Calculated properties

Ir2SnGe in P-6m2 (1 + 1 superlattice) was studied in revTPSS, where its reflectance (589 nm) equals 63.33 %, its refractive index at 589 nm equals 1.998, its k at 589 nm equals 3.578, its refractive index at 193 nm equals 1.784 and its k at 193 nm equals 2.683. CdZn5Se3S3 in R3 (1 + 1 superlattice) was studied in PET-OMAD-S (machine-learned potential), where its E_f equals -0.7 eV atom⁻¹.